| crystal | system | method | remark | formation energy relative to 0.5 perovskite SrTiO3 + 0.5 perovskite BaTiO3 [meV per formula unit] |
|---|---|---|---|---|
| coherent, periodic (111) multilayer of perovskite-phase SrTiO3 and BaTiO3 | period of 2 + 2 cation planes, relaxed to zero stress | PBEsol | not checked against measurements | 22.1 |